The reaction O-H* + Ru(tmm)(CO)3 → O-Ru(CO)3(tmm·H)* (Ru(tmm)(CO)3 = tricarbonyl(trimethylenemethane)ruthenium) at a full inhibitor layer of (3-aminopropyl)triethoxysilane (bound by APTES + H* → SiC7H18NO2* + C2H6O; 0.7 per nm²) on methylated amorphous SiO₂ with 2.8 × 10¹⁴ Si-CH₃/cm² and 1.4 × 10¹⁴ OH/cm² (SiOCH model) (surface cell area 1.45 nm², p = 10 Pa) was studied in transition-state theory on r2SCAN+rVV10 (remark: not checked against measurements; one patch of a glass that a learned potential made; the slab may have a lower form; with estimated vibrations), where its activation energy of the reaction from the adsorbed state, from the local Arrhenius slope at 250 °C equals 1.59 eV, its log10 of the forward prefactor in s⁻¹ at 250 °C, with the adsorbed state as the initial state equals 13.1, its log10 of the surface reaction rate constant relative to the adsorbed state, k in s⁻¹, T = 250 °C equals -2.2, its log10(k_rev/s⁻¹) at 250 °C equals 3.4 and its log10 of the forward rate per site in s⁻¹ at 250 °C, ignoring the reverse reaction equals -10.4.
Within transition-state theory on HSE06-D3(BJ)//r2SCAN+rVV10, the reaction Ru(dmbd)(CO)3 → Ru(dmbd)(CO)2* + CO (Ru(dmbd)(CO)3 = tricarbonyl(2,3-dimethylbutadiene)ruthenium) on 4H-SiC(0001), with one H on each top Si atom (0.98 nm² cell, gas at 10 Pa) (remark: r2SCAN+rVV10 missed its lab check on sticking probabilities; on the hexagonally stacked one of this polytype's two terraces) is found to have an activation energy of the reaction from the adsorbed state, from the local Arrhenius slope at 250 °C of 1.65 eV, a log10 of the surface reaction rate constant relative to the adsorbed state, k in s⁻¹, T = 250 °C of -2.3, a log10(k_rev/s⁻¹) at 250 °C of 9.3 and a log10 of the reactive sticking probability at 250 °C of -15.3.
Within transition-state theory on optB88-vdW//r2SCAN+rVV10, the reaction RuO4 → RuO4* (between the inhibitors) at a full inhibitor layer of 1-hexyne (bound by BuCCH → C6H9* + ½ H2; 5.6 per nm²) on bare TiN(100) (1.78 nm² cell, gas at 10 Pa) (remark: not checked against measurements; from a constrained structure, not a true saddle; its electronic state is in doubt; the adsorbed precursor is ionized, so this holds only at about one per cell; the inhibitors move aside, over an unknown barrier; the top may be a constrained point on the way into the layer; with estimated vibrations) is found to have a log10 of the surface reaction rate constant relative to the adsorbed state, k in s⁻¹, T = 250 °C of 8.9.
Within r2SCAN+rVV10, (cyclopentadienyl)tris(dimethylamido)hafnium adsorbed on a full inhibitor layer of benzotriazole (bound by benzotriazole + OH* → C6H4N3* + H2O; 4.2 per nm²), less one molecule per cell, on amorphous HfO₂ with 6.7 OH/nm² (1.19 nm² surface unit cell) (remark: one patch of a glass that a learned potential made) is found to have a minimum interatomic distance between H of the adsorbed molecule and C of the inhibitor layer of 2.58 Å, an elevation of the precursor's Hf above the highest non-hydrogen atom of the undisturbed layer of 0.7 Å and a total Bader charge of the adsorbed molecule of -0.01 e.
The reaction N-H* + Si(NCO)4 → N-Si(NCO)3* + HNCO on a-Si₃N₄ with 4.3 NH₂/nm² and 4.3 NH/nm² (1.16 nm² surface unit cell) was studied in optB88-vdW//r2SCAN+rVV10 (remark: r2SCAN+rVV10 missed its lab check on barriers; its edge-sharing tetrahedra may be unusually reactive; one patch of a glass that a learned potential made; the slab has a lower form), where its activation energy from the adsorbed state equals 0.41 eV and its apparent activation energy relative to the separated reactants equals -0.66 eV.
Within rev-vdW-DF2//r2SCAN+rVV10, the reaction HfCp(OMe)3 → C8H13HfO3* + H* (by C-H scission; HfCp(OMe)3 = (cyclopentadienyl)trimethoxohafnium) at a full inhibitor layer of butanethiol (bound by BuSH → C4H9S* + ½ H2; 6.1 per nm²), less one molecule per cell, on bare (110) face of tungsten (1.48 nm² surface unit cell) (remark: not checked against measurements; the inhibitors move aside, over an unknown barrier; the reference layer relaxed to a lower form) is found to have a reaction energy before product desorption, relative to the separated reactants of 0.82 eV.
Within rev-vdW-DF2//r2SCAN+rVV10, the reaction Ge-H* + SiCl4 → Ge-Cl* + SiHCl3 on H-capped germanium (100)-(2×1) surface, one H on each atom of the dimers (1.28 nm² surface unit cell) (remark: r2SCAN+rVV10 missed its lab check on barriers) is found to have an activation energy from the adsorbed state of 1.31 eV and an apparent activation energy relative to the separated reactants of 1.02 eV.
HfCl4 adsorbed on a full inhibitor layer of octylphosphonic acid (bound by OctPO3H2 → PC8H18O3* + ½ H2; 5.4 per nm²), less one molecule per cell, on bare (111) face of copper (1.48 nm² surface unit cell) was studied in optB88-vdW//r2SCAN+rVV10 (remark: not checked against measurements; the reference layer relaxed to a lower form), where its E_ads of the molecule (negative = bound) equals -0.46 eV.
The reaction Ge-H* + MoF6 → Ge-MoF5* + HF on 2×1 reconstruction of the Si₀.₅Ge₀.₅ (100) surface terminated with one hydrogen per dimerized atom (surface cell area 1.22 nm², p = 10 Pa) was studied in transition-state theory on rev-vdW-DF2//r2SCAN+rVV10 (remark: this method missed its lab check on sticking probabilities; a higher saddle may lie on the way; an electron probably moves on adsorption; one random arrangement of the alloy; the path was followed in a higher electronic state; with estimated vibrations), where its log10 of the net rate per site in s⁻¹ at 150 °C, ignoring competing reactions equals -10.6, its log10 of the net rate per site in s⁻¹ at 250 °C, ignoring competing reactions equals -8.6, its log10 of the net rate per site in s⁻¹ at 350 °C, ignoring competing reactions equals -7.1 and its log10 of the net rate per site in s⁻¹ at 450 °C, ignoring competing reactions equals -6.1.
Within transition-state theory on r2SCAN+rVV10, H2O adsorbed on a full inhibitor layer of (dimethylamino)trimethylsilane (bound by SiMe3(NMe2) + H* → SiC3H9* + C2H7N; 2.5 per nm²) on disordered RuO2 layer on Ru(0001), with 3.8 OH per nm² (a model of ruthenium's native oxide) (1.57 nm² cell, gas at 10 Pa) (remark: this method missed its lab check on layers' densities and losses; one patch of a glass that a learned potential made) is found to have a lg θeq for molecular adsorption at 250 °C, with no reactions considered of -4.1.
The reaction O-H* + Ru(EtCp)2 → O-Ru(EtCp)* + EtCpH (Ru(EtCp)2 = bis(ethylcyclopentadienyl)ruthenium) on hydroxylated rutile SnO₂ (110) slab with 4.7 terminal OH/nm² and 4.7 bridging OH/nm² (1.29 nm² surface unit cell) was studied in HSE06-D3(BJ)//r2SCAN+rVV10 (remark: not checked against measurements; its electronic state is in doubt; sensitive to the slab's thickness), where its reaction energy between isolated reactants and isolated products equals 1.80 eV.
The initial uptake of bis(acetylacetonato)dicarbonylruthenium with no inhibitor on clean Co(0001) vs. amorphous SiO₂ with 4.1 OH/nm² (precursor pressure at the surface 10 Pa) was studied in transition-state theory on optB88-vdW//r2SCAN+rVV10 (no better than guessing on published processes) (remark: r2SCAN+rVV10 missed its lab check on sticking probabilities; first steps on ideal surfaces, not a film's selectivity; one patch of a glass that a learned potential made; the limits are for a further step that takes 1 s or no time; the slab has a lower form; this approach missed its lab check on selectivity; uptake on Co(0001) may be too high; uptake on SiO2 is rough), where its lower bound on the base-10 logarithm of the uptake rate on Co(0001) relative to SiO₂ at 150 °C equals 0.0 and its maximum log10 ratio of uptake rates, Co(0001) over SiO₂, at 150 °C (upper bound) equals 7.6.